Simulation summary

| Formula | Space group | Method | Remark | E_f [eV/atom] |
|---|---|---|---|---|
| Zn-Sn-Bi compound ZnSnBi₂ | I-42d, No. 122 | r2SCAN | - | 0.05 |
| In₂GaAl₃Sb₆ (indium gallium aluminum antimonide) | P-4m2, No. 115 | PET-OMAD-S+D3(BJ) (machine-learned potential) | - | -0.01 |
| BAl₄As₄Sb | I-4m2, No. 119 | LAK | - | -0.23 |
| Mn2FeC6As6 | P-31m | HSE06 | - | 1.29 |
| Fe-Ir compound FeIr₄ | I4/m, No. 87 | PET-OMat-S (machine-learned potential) | not the ground state | -0.05 |
| Sc₂SeS₂ | Pm, No. 6 | LDA | doubtful: it includes the strain energy of another functional's geometry | -1.91 |
| Na₂CdZnP₂ (sodium cadmium zinc phosphide) | P-6m2, No. 187 | PBEsol | - | -0.30 |
| Fr₃TeSe | P-6, No. 174 | r2SCAN | - | -1.15 |
| WNb3SSe7 | P3m1 | r²SCAN+D3(BJ) | - | -0.92 |
| YAg₃Ge (yttrium silver germanide) | P4mm, No. 99 | r2SCAN | - | -0.24 |
| Ta₂ZrVN₄ (tantalum zirconium vanadium nitride) | P4mm, No. 99 | PBEsol | not the ground state; doubtful | -1.26 |
| K₂PtH₄ (potassium platinum hydride) | I4/mmm, No. 139 | LDA | - | -0.50 |
| Na₂CoSnO₄ (sodium cobalt tin oxide) | P2/m, No. 10 | optB86b-vdW | doubtful: it includes the strain energy of another functional's geometry | -1.62 |
| BaPbSn₂F₈ (barium lead tin fluoride) | Imm2, No. 44 | r2SCAN | - | -2.85 |
| Sc₂SeO | R-3m, No. 166 | HSE06 | - | -2.21 |
| InBAl₆N₈ | P3m1, No. 156 | PET-MAD-S 1.6 (machine-learned potential) | - | -1.22 |
| Y-Ag-Au compound YAgAu₂ | I4/mmm, No. 139 | BEEF-vdW | - | -0.61 |
| Ta-W-Cu compound Ta₂W₂Cu | I4/mmm, No. 139 | MACE-MPA-0 (machine-learned potential) | - | 0.08 |
| Pt-Rh-Cu compound PtRhCu₁₀ | C2/m, No. 12 | SevenNet-l3i5 (machine-learned potential) | - | -0.03 |
| LaNiN | P42/mmc | PBEsol | - | -0.92 |
| AgGa₄AlSe₈ (silver gallium aluminum selenide) | P-42m, No. 111 | r²SCAN+SOC | - | -0.70 |
| GaBr₂I | P-1, No. 2 | BEEF-vdW | - | -0.94 |
| Fr₂Li₂ZnCuPo₄ | C222, No. 21 | r2SCAN | - | -0.71 |
| Zr₂HfC₃ (zirconium hafnium carbide) | Immm, No. 71 | r2SCAN | - | -1.09 |
| ZrPbO₄ (zirconium lead oxide) | I-4m2, No. 119 | RPA@r²SCAN | - | -2.21 |
| Ta₄TiN₅ (tantalum titanium nitride) | P-6m2, No. 187 | PBEsol | - | -1.39 |
| Hg5SSe3Te | Imm2 | AM05 | doubtful: it includes the strain energy of another functional's geometry | -0.27 |
| PbZn₂HgS₄ (lead zinc mercury sulfide) | I-42m, No. 121 | LDA | doubtful: it includes the strain energy of another functional's geometry | -0.52 |
| SrMgO₂ (strontium magnesium oxide) | I4₁/amd, No. 141 | LDA | doubtful: it includes the strain energy of another functional's geometry | -2.90 |
| Ti-V-Ir compound TiV₂Ir | F-43m, No. 216 | PBEsol | - | -0.50 |
| La₄Cu₂LiZnSi₄ | Imm2, No. 44 | PBEsol | - | -0.59 |
| NiPd₃Si₈ (nickel palladium silicide) | Pm-3m, No. 221 | r2SCAN | - | -0.19 |